| compound | system | method | remark | initial-state O 1s binding-energy shift (relative to its element's mean in the defect-free film) [eV] | initial-state O 1s binding-energy shift (relative to the same atom without the defect) [eV] |
|---|---|---|---|---|---|
| amorphous InGaZnO4 (cooled at 270 K/ps) | O atom (bonded to 1 In, 1 Ga and 1 Zn; 3.73 Å from the defect) at an O vacancy holding two H (charge 0; as two H on metals; the missing O was bonded to 2 Ga and 1 Zn; nearest metals Zn at 1.8 Å, Ga at 2.0 Å, Ga at 2.2 Å, In at 3.6 Å and Zn at 3.7 Å) | r2SCAN | not checked against measurements; a learned potential made the glass; includes a lasting rearrangement of the glass; with the core hole its sign may differ | 0.18 | -0.08 |